Calculated properties

Ir2SnB [No. 59] by r2SCAN → volume 14.6 Å³ per atom